DFT results

(HCl)(HI) (Cm) by r²SCAN+rVV10 => H–Cl nearest-neighbor distance 1.31 Å, H–I nearest-neighbor distance 1.63 Å
C10H5BrO3 (P-1) by r²SCAN+rVV10 => C–H nearest-neighbor distance 1.08 Å, C–O nearest-neighbor distance 1.22 Å, closest C–C contact distance 1.36 Å, C–Br nearest-neighbor distance 1.89 Å
CaTi2Al20 (Fd-3m) by DFT-r2SCAN => Ti–Al nearest-neighbor distance 2.59 Å, closest Al–Al contact distance 2.71 Å, Ca–Al nearest-neighbor distance 3.16 Å
MgBiAgCl6 (P-31c) by r²SCAN+rVV10 => Mg–Cl nearest-neighbor distance 2.51 Å, Bi–Cl nearest-neighbor distance 2.72 Å, Ag–Cl nearest-neighbor distance 2.75 Å
Cr4GdRb5O16 (P2/m) by DFT-r2SCAN => Cr–O nearest-neighbor distance 1.60 Å, Gd–O nearest-neighbor distance 2.31 Å, Rb–O nearest-neighbor distance 2.72 Å
ZnRh5Sc2Ge2 (P4/mbm) by DFT-r2SCAN => Rh–Ge nearest-neighbor distance 2.42 Å, Rh–Zn nearest-neighbor distance 2.66 Å, Sc–Ge nearest-neighbor distance 2.67 Å
V2Ce5O12 (P1) by r²SCAN+U => V–O nearest-neighbor distance 1.79 Å, Ce–O nearest-neighbor distance 2.32 Å
NiSr4Sb3O12 (Im-3m) by r²SCAN+U => Sb–O nearest-neighbor distance 1.96 Å, Ni–O nearest-neighbor distance 2.08 Å, Sr–O nearest-neighbor distance 2.86 Å